formula  space group  system  method  result
CsNi2S2  I4/mmm  -  PBE  net magnetization 0.0 μB/atom
Rb2SnTeO6  P-1  -  r2SCAN  average volume per atom 17 Å³/atom
Pd$_{3}$Sb$_{2}$Se$_{2}$  P$\bar{3}$m1, no. 164  -  r2SCAN  average volume per atom 21 Å³/atom
KNaO$_{4}$S  P$\bar{3}$m1, no. 164  -  r2SCAN  crystallographic density D$_{x}$ 2.72 g cm⁻³; signed distance to the hull of all other phases (positive above) 34 meV/atom; cohesion energy 4.30 eV per atom
Si: the Si(001) surface with 2 Cl and 2 H added, structure ad0781  -  -  Ours   (PBEsol)  energy relative to the initial configuration -1.59 eV
Cs2PtF6  Fm-3m  -  r2SCAN  net magnetization 0.0 μB/atom
yttrium indium oxide (YInO$_{2}$)  R$\bar{3}$m, no. 166  -  r2SCAN  formation energy from the elements -2.6 eV per atom
In$_{2}$AsP (0.7 µm, 1e15 cm⁻³ doping)  -  -  PBEsol  mixing enthalpy ΔH$_{mix}$ relative to the binaries 5.9 meV/atom
ZrNiH  Cmcm  (021) surface, no spin  r²SCAN+rVV10  work function φ 4.1 eV
thorium platinum silicide (Th$_{2}$PtSi$_{3}$)  Imm2, no. 44  (103) facet  r²SCAN+rVV10  γ$_{surf}$ 1.6 J m-2
CuI with 20% CuBr, doped with 10^16.5 cm⁻³ Li, grown at 260 °C with anion share 0.74  -  -  VASP (PBEsol with hybrid band edges)  log10 of the p-type carrier density in 1/cm³ 18.56; log10 of the number of compensating elementary charges per cm³ 17.65
N$_{2}$Si$_{2}$Th  P$\bar{3}$m1, no. 164  -  r2SCAN  crystallographic density D$_{x}$ 6.29 g cm⁻³; cohesion energy 6.08 eV per atom